First-principles data

Task: estimate the DD-PBE0 result for a substitutional nitrogen impurity (N_O) in an amorphous oxide of In and Zn in the atomic ratio 1:2 (remark: a learned potential made the glass; not checked against measurements, and a related check on crystals missed; a single hole may be bound too weakly).
Answer: site-to-site σ of the effective U 0.61 eV